a 2-atom Mo cluster on bare InP(110) (lowest form found, including any reaction with the surface) was studied in r²SCAN+rVV10 (remark: an atom lies within the surface; the lowest form lies wholly beneath the top layer; it reacts with the surface, and a lower structure may well be missing), where its minimum intra-cluster Mo-Mo bond length equals 2.90 Å, its Q$_{Bader}$ of the cluster equals 1.43 e, its cluster-projected net spin moment, Hirshfeld scheme equals 1.5 Bohr magnetons and its E$_{adh}$ (vs. isolated cluster at its as-adsorbed geometry, positive if bound) equals 7.47 eV.
Within HISS, an As vacancy near the pseudomorphic In$_{0.5}$Al$_{0.5}$As/In$_{0.5}$Ga$_{0.5}$As(001) interface (5.1 Å into the In0.5Al0.5As from interface 1, at a site bonded to 2 Al + 2 In, Fermi level at the VBM of In0.5Ga0.5As, against grey As) (remark: one site in one model; the defect moves or rebonds away from this site; not converged with the cell's size; not checked against measurements) is found to have a formation energy of the defect with charge q = -3 of 7.66 eV.
Within r²SCAN molecular dynamics, one impact of a neutral 50 eV Ar atom on Mo(110) + 0.5 ML O (3-fold hollow, 2×1) (incident at 30° from the normal, on a line that passes 0.18 Å from Mo at the top and 1.82 Å from O 1.1 Å above the top, slab at 0 K, depths below the host's highest atom, negative above it) (remark: one trajectory, not a mean) is found to have a ΔE$_{pot}$ at 0.8 fs of -0.03 eV, a ΔE$_{pot}$ at 5 fs of -0.03 eV, a ΔE$_{pot}$ at 9.2 fs of 0.06 eV, a ΔE$_{pot}$ at 13.4 fs of 0.54 eV, a ΔE$_{pot}$ at 17.6 fs of 2.97 eV and a ΔE$_{pot}$ at 22.8 fs of 26.57 eV.
A lead atom occupying a zinc lattice site (Pb$_{\mathrm{Zn}}$) in zinc-blende ZnS (F-43m, no. 216) (charge 0, atom: S with 3 Zn at 2.31 Å and 1 Pb at 2.74 Å, 2.7 Å from the defect) was studied in r²SCAN ΔSCF (remark: such values missed their lab check, which had only other elements), where its S 2p binding energy shift with respect to the pristine bulk equals -0.52 eV, its S 2p initial-state CLS vs. defect-free bulk equals -0.36 eV and its final-state contribution to the S 2p core-level shift relative to the perfect crystal equals -0.16 eV.
Within rev-vdW-DF2, conversion of the ring species cyclo[C(CH$_2$)CHCHCHCH]* to cyclo[C(CH)CHCHCHCH]* with release of H* onto Ir(100) is found to have a d$_{TS}$(C-H), breaking bond of 1.53 Å, an absolute value of the transition-state imaginary frequency, frozen slab of 819 cm-1, a net Bader charge of the adsorbate at the transition state of -0.34 e and a ZPE correction to the forward barrier of -0.19 eV.
the aqueous cleavage of the Si-O bond of Si(NH2)(OH)2-OSiH3 (a cluster model of silicon oxynitride) by H2PO4⁻ (3 further explicit waters, etchant at 1 mol/L, an alternative to the lowest path found, associative path) was studied in LC-ωPBE-D3(BJ)/SMD//B3LYP-D4 (remark: this method missed its lab check), where its Gibbs energy of activation at 25 °C taken as the largest increase from the reactants or any preceding minimum equals 78.2 kJ mol⁻¹.
An iron interstitial defect (Fe$_{\mathrm{i}}$) in B-Nb$_2$O$_5$ (C2/c, no. 15) was studied in DD-RSH-CAM (remark: a lower state may be missing; a further charge may be stable; this method missed its lab check), where its q$_{min}$ (lowest stable charge state) equals 0.00 e.
Within ωB97M-V/SMD//B3LYP-D4, the aqueous oxidation of the Si-Ge bond of SiF3-Ge(SiH3)3 (a cluster model of SiGe) by HO2⁻ (3 further explicit waters, etchant at 1 mol/L, multistep oxidation) (remark: this method missed its lab check) is found to have a reactant-complex free energy at 25 °C, referenced to the free reactants of 16.4 kJ mol⁻¹, a relative Gibbs energy of the intermediate adduct (25 °C, separated reactants taken as zero) of -60.2 kJ mol⁻¹, a G(TS2) − G(separated reactants) at 25 °C (TS2: Ge–O formation, Si–Ge and O–O cleavage, H transfer) of -20.6 kJ mol⁻¹ and a G(product complex) − G(separated reactants) at 25 °C of -509.2 kJ mol⁻¹.
Within r²SCAN+rVV10, a Cl atom (bonded to Ta; Cl-Ta 2.24 Å) of intact adsorbed TaCl5 on β-Si3N4(0001) with 6.0 F and 6.0 NH per nm² (coverage 0.67 per nm²) is found to have a vertical offset Δz from the highest non-H atom of the pre-adsorption surface of 4.6 Å.
a gallium dangling bond back-bonded to three N atoms with an S atom added, near the interface of SiO$_2$ on the polar faces of GaN (distance from interface 1 0.7 Å, within GaN, (0001) Ga-face in contact with SiO$_2$) was studied in r2SCAN (remark: one site in one model; shallow levels aren't counted; a lower structure may be missing; the passivant also bonds to other atoms), where its q(E$_F$ = E$_{VBM}$), GaN equals 1 e and its stable charge q at the GaN conduction-band edge Fermi level position equals -1 e.
Within HSE06 (relaxed in HSE06), interstitial F in amorphous Ga-Zn oxide (Ga:Zn = 2:1) (at a site where it rests at charge -1 as a fluoride ion, with F bonded to Zn at 2.05 Å, Zn at 2.09 Å, Zn at 2.29 Å, Zn at 2.33 Å, Fermi level at the conduction band minimum, against ½F2) (remark: a learned potential made the glass; not checked against measurements; one site in one model; includes a lasting rearrangement of the glass) is found to have a formation energy at charge -1 of -3.79 eV.
a single Mn adatom on Si(111), with one F on each top Si atom was studied in r²SCAN+rVV10 (remark: functionals disagree on its spin; an idealized termination), where its nearest-neighbor F distance at the saddle point of the minimum-barrier hop equals 2.17 Å, its transition-state height above the clean surface's topmost atom, for the lowest-barrier hop equals 1.25 Å and its absolute Hirshfeld spin moment of the adatom at the saddle point of the easiest hop equals 5.73 Bohr magnetons.
Within RPBE//rev-vdW-DF2, the reaction RhCl(CO)2* → Rh(CO)2* + Cl* on Si-terminated MnP-type RhSi(011) (axes b < a < c) precovered with 12.6 H per nm² (1.58 nm² cell) (remark: the layer rearranges into a higher form than its reference, and a lower one may exist; it may split as it lands) is found to have an activation barrier relative to the adsorbed reactant of 0.71 eV.
the gas-phase reaction HfI4 + Si(OH)(CH3)(OSiH3)2 → Hf(OSi(CH3)(OSiH3)2)I3 + HI (second reactant: a molecular model of a silanol beside a methyl; surface modeled: a low-k organosilicate) was studied in transition-state theory with Eckart tunneling on ωB97M-V//ωB97X-D3(BJ) (remark: not checked against measurements; another of the model's groups binds in the highest saddle, which may lie too low; overstated, as the saddle lies below the reactants), where its log10 of the high-pressure-limit rate constant (cm³ molecule⁻¹ s⁻¹) at 100 °C equals -14.1, its log10 of the high-pressure-limit rate constant (cm³ molecule⁻¹ s⁻¹) at 200 °C equals -14.7, its log10 of the high-pressure-limit rate constant (cm³ molecule⁻¹ s⁻¹) at 300 °C equals -15.1 and its log10 of the high-pressure-limit rate constant (cm³ molecule⁻¹ s⁻¹) at 400 °C equals -15.3.
An O atom (bonded to 4 In at 2.10 to 2.30 Å) (the lower in coupling of 2 such) in am-In$_2$O$_3$ (sample 5, generated by quenching, no defect introduced) was studied in r2SCAN (remark: such values missed their lab check; a learned potential made the glass; the sign means little, as η is near 1), where its ¹⁷O QCC (C_Q) equals -2.03 MHz and its EFG asymmetry parameter η equals 0.93.
Within r2SCAN, RuSi (Pm-3m, no. 221) (fully relaxed (123)[11-1] shear deformation) (remark: this method missed its lab check; in r2SCAN an instability sets in before the peak) is found to have a τ$_{ideal}$ (true shear stress, first peak) of 19.5 GPa and a τ$_{ideal}$/G of 0.152.
the step cyclo[C(CH$_3$)(SiH$_2$)CHCHCHCH]* → cyclo[C(CH$_3$)(SiH)CHCHCHCH]* + H* on silicon-terminated HfSi(210) (axes b < c < a) was studied in RPBE//rev-vdW-DF2 (remark: not checked against measurements), where its reaction energy relative to isolated adsorbed species, without coadsorbate interactions equals -0.24 eV.
Ge on Al's site next to a vacancy of Al in wurtzite AlN (P63mc) (charge +1, spin 3/2, about Cs symmetry, nucleus: Al with 4 N at 1.87 to 1.88 Å, 1.88 Å from the atom with the most spin, mean of 2 alike) was studied in r²SCAN on HSE06 geometries (remark: the isotropic part lacks core polarization), where its a$_{iso}$(²⁷Al) equals -9.57 MHz and its ²⁷Al anisotropic hyperfine constant b (A∥ = a + 2b) equals 0.34 MHz.
Within HSE06 (partly with r²SCAN force constants) + T-matrix, B on In's site in wurtzite InN (P63mc) (charge +1, 1 unpaired electron, B relaxed off the site) (remark: not checked against measurements; the defect's scattering is probably a little low; a charged defect's resonance can depend on the cell's size; leaves out scattering by the defect's spin or reorientation; from a small supercell, whose images affect the defect strongly) is found to have a lowest phonon scattering resonance frequency (sharp or broad) from phase-shift analysis of 4.5 THz.
gaseous Hf(NMe2)(OEt) (name: (dimethylamido)(ethoxo)hafnium) was studied in binary-encounter-Bethe (BEB) theory on G0W0 levels//ωB97X-D3(BJ) (remark: not checked against measurements), where its ⟨σ$_{ion}$ v⟩ for Maxwellian electrons at kT_e = 2 eV equals 2.9e-15 m³/s, its ⟨σ$_{ion}$ v⟩ for Maxwellian electrons at kT_e = 3 eV equals 1.2e-14 m³/s, its ⟨σ$_{ion}$ v⟩ for Maxwellian electrons at kT_e = 5 eV equals 5e-14 m³/s and its ⟨σ$_{ion}$ v⟩ for Maxwellian electrons at kT_e = 10 eV equals 1.9e-13 m³/s.
a Pd adatom on bare ZrN(100) was studied in RPBE (remark: the same calculation in r2SCAN+rVV10 missed its lab check on metal adatoms; the program warned about an electronic state), where its atomic adsorption energy with respect to the isolated atom (negative means binding) equals -2.385 eV.
fcc Rh Σ3(112)[1-10] symmetrical tilt grain boundary with Co solute (1 solute atom per 0.71 nm²) was studied in PBEsol (remark: only its sign in r2SCAN was checked against measurements), where its change in ideal work of separation per segregant atom, Rice-Wang thermodynamic model, segregant at its most favourable site on either fracture surface (negative if embrittling) equals -0.04 eV.
a 6-layer stack of MoS2 in AbA BcB CaC BcB AbA BcB stacking (sites lettered from the bottom, anions in capitals) was studied in optB86b-vdW (remark: not checked against measurements), where its interlayer spacing between layers 1 and 2 from the bottom (nearest atomic planes) equals 3.037 Å, its interlayer spacing between layers 2 and 3 from the bottom (nearest atomic planes) equals 3.035 Å, its interlayer spacing between layers 3 and 4 from the bottom (nearest atomic planes) equals 3.035 Å, its interlayer spacing between layers 4 and 5 from the bottom (nearest atomic planes) equals 3.036 Å and its interlayer spacing between layers 5 and 6 from the bottom (nearest atomic planes) equals 3.039 Å.
the gas-phase dissociative ionization e⁻ + Ti(C5Me5)H3 → Ti(C5Me5)H2⁺ + H + 2 e⁻ was studied in B2GP-PLYP-D3(BJ)//ωB97X-D3(BJ) (remark: not checked against measurements), where its thermodynamic threshold energy at 0 K equals 8.80 eV.